{"formula": "Li2BaSiO4", "sg": "I-42m", "case": "(100) biaxial strain, ε∥ = +2%, ε⊥ = 0", "xc": "G0W0+BSE", "median optical transition energy [eV]": 10.52}
{"formula": "Rb3BiAs6Se12", "sg": "P-3", "xc": "hybrid DFT (HSE06)", "mass per unit volume [g cm⁻³]": 4.303, "mean nearest-neighbour distance [angstrom]": 2.575, "a-axis lattice constant [angstrom]": 9.961, "c [angstrom]": 8.365, "d_avg (Rb site to first-shell neighbours) [angstrom]": 3.850}
{"formula": "Na6O2ClBr", "sg": "Cmmm", "xc": "MACE-MPA-0 (machine-learned potential)", "bulk modulus K [GPa]": 26}
{"formula": "Zr4HfCrN6", "sg": "C2/m", "xc": "hybrid DFT (HSE06)", "density of states N(E) averaged over approximately EF ± 0.4 eV [states/eV per atom]": 0.222, "electron spin polarization in an energy window around EF [%]": -19.38, "largest local magnetic moment (spin contribution) [μ_B]": 2.055}